With r2SCAN+U, we obtain for Ba2GdPuO6 (Fm-3m) a field gradient Vzz (Ba) of 0.006 ×10²¹ V/m², a field gradient's asymmetry (Ba) of 0.00, a quadrupole coupling size (Ba) of 0.036 MHz, a highest NQR line (Ba) of 0.018 MHz, a field gradient Vzz (Gd) of 0.00 ×10²¹ V/m² and a field gradient Vzz (O) of 0.39 ×10²¹ V/m².

With r2SCAN+rVV10, we obtain for Rb3Sn2Br4Cl3 (Imm2, no. 44) a mean electron effective mass of 0.42 m_e.